Computed values

Crystal & Space group & System & Functional & Theoretical E$_{gap}$ [eV] \\
\hline
CoNi3Au3In3 & P3m1 & - & TASK & 0.00 \\
SrHSeBr & Cmc21 & on the lattice of BaHSeBr & HSE06 & 4.10 \\
CaAu5Si2 & Immm & - & r²SCAN & 0.00 \\
LaInHgTe$_3$ & Cmcm & - & HSE06 & 1.49 \\
Sr$_2$Sc$_2$O$_5$ & P4/mmm & -1.5% biaxial strain in the (100) plane & r²SCAN & 2.53 \\
C$_{14}$H$_4$S$_{12}$ & P$\bar{1}$ & at 4 GPa & HSE06+D3(BJ) & 1.57 \\
CsY$_2$TlS$_4$ & P$\bar{6}$m2 & - & DSH & 3.13 \\
Hf$_3$S$_2$Se$_2$Te$_2$ & P3m1 & - & HSE06+D3(BJ) & 0.00 \\